DFT results

r2SCAN meta-GGA run on Ca2AsI in R-3m finished: bulk modulus B = 34 GPa
r2SCAN+rVV10 run on Ti5CuBi3 in P63/mcm, (0001) surface finished: work function Φ = 3.5 eV